1. trigonal GeSi3C4 in P3m1: optB88-vdW V/N 11.1 A^3/atom
2. CeOS in F-43m: DFT-PBEsol (remark: doubtful) average electron effective mass 3.31 m0
3. trigonal Co9Cu5 in P3m1: DFT-PBE theoretical band gap E_g 0.00 eV
4. orthorhombic GaBAsSb in Immm: DFT-PBEsol calculated density 6.342 g cm⁻³, average nearest-neighbor distance ⟨d_NN⟩ 2.517 Å, lattice constant a 5.035 Å, cell parameter along the b axis 5.331 Å, c-axis length 5.408 Å, average of the 8 shortest interatomic distances from the B site 2.888 Å
5. trigonal SnZnO2 in P3m1: DFT-PBE softest optical mode frequency at q = 0 (negative if unstable) 53.23 1/cm
6. hexagonal In4O4SeS in P-6m2, biaxial ε_∥ = +1%, (0001) plane: SevenNet-0 (machine-learned potential) V/N 16.0 A^3/atom
7. monoclinic RhCoPt2 in C2/m: DFT (LDA) N(E) within ~0.2 eV of E_F 1.561 states/eV per atom, average electron speed at the Fermi level 2.863 10⁵ m/s, degree of spin polarisation around E_F -6.88 %, highest spin magnetic moment among all atomic sites 1.774 Bohr magnetons
8. tetragonal Ba2PbTiO6 in P4mm: DFT-PBE ΔE_f -2.36 eV atom⁻¹
9. hexagonal MoWSe4 in P-6m2: PET-MAD-S 1.6 (machine-learned potential) (remark: doubtful: it includes the strain energy of another functional's geometry) ΔE_f -0.66 eV atom⁻¹
10. tetragonal HfZrN2 in P4/nmm: DFT-PBE calculated density 10.39 g cm⁻³, average nearest-neighbor distance ⟨d_NN⟩ 2.254 Å, lattice constant a 3.230 Å, c-axis length 9.126 Å, average of the 6 shortest interatomic distances from the Zr site 2.294 Å
11. monoclinic K2SnBr6, (001) biaxial strain, ε_∥ = -1.5%, ε_⊥ = 0: r2SCAN+rVV10 (remark: doubtful) reciprocal of the direction-averaged inverse hole effective mass 3.159 m0
12. tetragonal ZrW2N3 in I4/mmm, at the lattice parameters of ZrV2N3: DFT-PBE N(E) within ~0.2 eV of E_F 0.477 states/eV per atom
13. rhombohedral CoPt2Ni in R3m: rSCAN N(E) within ~0.2 eV of E_F 0.962 states/eV per atom, average electron speed at the Fermi level 4.073 10⁵ m/s, degree of spin polarisation around E_F -62.21 %, highest spin magnetic moment among all atomic sites 2.046 Bohr magnetons
14. zinc blende SiGe, (110) biaxial strain, ε_∥ = +2.4%, ε_⊥ = 0: PET-OMAD-S (machine-learned potential) softest optical mode frequency at q = 0 (negative if unstable) 380.4 1/cm
15. tetragonal PbSnS2 in P4mm: rev-vdW-DF2 calculated density 6.368 g cm⁻³, average nearest-neighbor distance ⟨d_NN⟩ 2.776 Å, lattice constant a 5.003 Å, c-axis length 4.064 Å, average of the 4 shortest interatomic distances from the S site 2.803 Å [experimental value: PbSnS2 (teallite, Pnma): density 6.57 g/cm³ (calculated from X-ray cell)]
16. ScInO3 in R-3: MACE-MPA-0 (machine-learned potential) softest optical mode frequency at q = 0 (negative if unstable) 116.2 1/cm